## Ga3BNAs3 (space group P1), neutral arsenic vacancy defect (next to 4 Ga), 32 atoms/cell
r2SCAN results
DOS near EF (about ±0.4 eV): 0.162 states/eV per atom

## Mo3Pt5 (space group Cmmm)
r2SCAN results
DOS near EF (about ±0.4 eV): 1.001 states/eV per atom

## Hf10In3Sb3 (space group P-62m), neutral oxygen interstitial defect, 32 atoms/cell
PBEsol results
DOS near EF (about ±0.4 eV): 0.588 states/eV per atom

## Zr2Mo3Si4 (space group P21/c)
HSE06 results
DOS near EF (about ±0.4 eV): 0.461 states/eV per atom

## Zr6AuSn (space group Pm-3), In substituting for Sn, 1 in 4
PBEsol results
DOS near EF (about ±0.4 eV): 0.837 states/eV per atom

## CaMg2Rh (space group Cmcm), neutral Rh vacancy, 32-atom cell
r2SCAN results
DOS near EF (about ±0.4 eV): 0.474 states/eV per atom

## Ti2WPd3Ge3 (space group Amm2), neutral palladium vacancy defect (site 1 of 2), 36 atoms/cell
AM05 results
DOS near EF (about ±0.4 eV): 0.742 states/eV per atom

## YPb3 (space group Pm-3m)
OFR2 results
DOS near EF (about ±0.4 eV): 0.539 states/eV per atom

## HfNb4MoN6 (space group R3), tungsten atom occupying a hafnium lattice site, site fraction 1/4
r2SCAN+SOC results
DOS near EF (about ±0.4 eV): 0.146 states/eV per atom

## AgCu4Zn8 (space group C2/m)
PBEsol results
DOS near EF (about ±0.4 eV): 0.204 states/eV per atom

## VMo2Mn3 (space group P4/mmm)
r2SCAN results
remark: doubtful: the cells may be in different spin or electronic states, so their differences needn't come from the stated change
DOS near EF (about ±0.4 eV): 0.866 states/eV per atom

## Cu3Sn (space group P6_3/mmc), gallium atom occupying a copper lattice site, site fraction 1/18
SG4 results
DOS near EF (about ±0.4 eV): 0.252 states/eV per atom